Calculations on intermetallic BaRhIrSn2 (I-4m2) (+2.4% biaxial strain in the (100) plane) with hybrid DFT (HSE06) yield a density of states N(E) averaged over approximately EF ± 0.2 eV of 0.254 states/eV per atom, a ΔE vs. the undeformed cell of 9.939 meV per atom and a mean biaxial stress (tension positive) of 2.646 GPa.
With SCAN, we obtain for intermetallic LaPd6Bi (P4/mmm) a density of states N(E) averaged over approximately EF ± 0.2 eV of 0.296 states/eV per atom.
With DFT (r2SCAN), we obtain for LaV2Si2C (P4/mmm) a density of states N(E) averaged over approximately EF ± 0.2 eV of 0.581 states/eV per atom.
Calculations on CoGeSi (P63/mmc) with DFT-PBEsol yield a density of states N(E) averaged over approximately EF ± 0.2 eV of 0.589 states/eV per atom.
Calculations on La2Pd4GaAl3 (P-4m2) with hybrid DFT (HSE06) yield a density of states N(E) averaged over approximately EF ± 0.2 eV of 0.476 states/eV per atom.
Calculations on intermetallic Hf3Nb3Pt2 (Pmm2) (-4.5% uniaxial strain along [010]) with hybrid DFT (HSE06) yield a density of states N(E) averaged over approximately EF ± 0.2 eV of 0.397 states/eV per atom, a ΔE vs. the undeformed cell of 39.81 meV per atom and a uniaxial stress (+ tensile, − compressive) of -16.09 GPa.
With vdW-DF, we obtain for intermetallic Mg3Ni2PdGa3 (P-6) (+2% uniaxial strain along [11-20]) a density of states N(E) averaged over approximately EF ± 0.2 eV of 0.435 states/eV per atom.
Calculations on TiPd (P4/nmm) with WC yield a density of states N(E) averaged over approximately EF ± 0.2 eV of 1.085 states/eV per atom and a mean Fermi velocity ⟨vF⟩ of 2.559 10⁵ m/s.
With vdW-DF3-opt1, we obtain for intermetallic Pd5Cu (P4/mmm) a density of states N(E) averaged over approximately EF ± 0.2 eV of 1.817 states/eV per atom.
Calculations on Ir3Rh (I4/mmm) with DFT (LDA) yield a density of states N(E) averaged over approximately EF ± 0.2 eV of 1.021 states/eV per atom and a mean Fermi velocity ⟨vF⟩ of 5.523 10⁵ m/s.
Calculations on Ru2Sb3 (ruthenium antimonide) (R-3c) with DFT (LDA) yield a density of states N(E) averaged over approximately EF ± 0.2 eV of 0.646 states/eV per atom.
Calculations on Mo2Ga2C (molybdenum gallium carbide) (P63/mmc) with DFT (LDA) yield a density of states N(E) averaged over approximately EF ± 0.2 eV of 0.418 states/eV per atom.
Calculations on intermetallic LaNiAl (P-62m) with vdW-DF2 yield a density of states N(E) averaged over approximately EF ± 0.2 eV of 0.832 states/eV per atom.
With SCAN+rVV10, we obtain for TaMo2C2 (R-3m) a density of states N(E) averaged over approximately EF ± 0.2 eV of 0.454 states/eV per atom.
With DFT (r2SCAN), we obtain for Co3Ag4Cu (P2/m) a density of states N(E) averaged over approximately EF ± 0.2 eV of 0.509 states/eV per atom, a spin polarisation near the Fermi level of -44.16 % and a maximum spin magnetic moment on a single atom of 2.068 μB.
With hybrid DFT (HSE06), we obtain for purple plague (gold dialuminide) (Fm-3m) (-2% biaxial strain in the (111) plane) a density of states N(E) averaged over approximately EF ± 0.2 eV of 0.255 states/eV per atom and a mean Fermi velocity ⟨vF⟩ of 12.40 10⁵ m/s.
Calculations on NiAg5In4 (C2/m) (-1.2% biaxial strain in the (001) plane) with DFT (r2SCAN) yield a density of states N(E) averaged over approximately EF ± 0.2 eV of 0.399 states/eV per atom, a ΔE vs. the undeformed cell of 1.789 meV per atom and a mean biaxial stress (tension positive) of -1.212 GPa.
Calculations on intermetallic TaTiVMo5 (I4mm) with DFT-PBEsol yield a density of states N(E) averaged over approximately EF ± 0.2 eV of 0.659 states/eV per atom.
Calculations on rhodium monoarsenide (P63/mmc) with DFT-PBEsol yield a density of states N(E) averaged over approximately EF ± 0.2 eV of 0.582 states/eV per atom and a mean Fermi velocity ⟨vF⟩ of 5.916 10⁵ m/s.
With TASK, we obtain for Ru3Si (ruthenium silicide) (Fm-3m) a density of states N(E) averaged over approximately EF ± 0.2 eV of 0.816 states/eV per atom, a mean Fermi velocity ⟨vF⟩ of 2.824 10⁵ m/s, a spin polarisation near the Fermi level of 34.39 % and a maximum spin magnetic moment on a single atom of 1.891 μB.
With DFT (r2SCAN), we obtain for NiAs-type aluminium arsenide (P63/mmc) (+2% biaxial strain in the (0001) plane) a density of states N(E) averaged over approximately EF ± 0.2 eV of 0.123 states/eV per atom, a ΔE vs. the undeformed cell of 8.208 meV per atom and a mean biaxial stress (tension positive) of 3.658 GPa.
Calculations on VSiP (P4/nmm) (on the lattice of TaSiP) with DFT (r2SCAN) yield a density of states N(E) averaged over approximately EF ± 0.2 eV of 0.249 states/eV per atom, a polycrystalline shear modulus in the Voigt-Reuss-Hill approximation of 83.54 GPa, an E_VRH of 192.4 GPa, a single-crystal elastic constant C11 of 244.3 GPa, a single-crystal elastic constant C12 of 32.38 GPa and a single-crystal elastic constant C13 of 12.75 GPa.
Calculations on intermetallic Fe4ZnGa3 (R-3m) (-1.6% uniaxial strain along [1-100]) with hybrid DFT (HSE06) yield a density of states N(E) averaged over approximately EF ± 0.2 eV of 0.247 states/eV per atom, a spin polarisation near the Fermi level of -25.61 % and a maximum spin magnetic moment on a single atom of 2.675 μB.
With DFT-PBEsol, we obtain for intermetallic ScGa2 (Cmcm) a density of states N(E) averaged over approximately EF ± 0.2 eV of 0.570 states/eV per atom.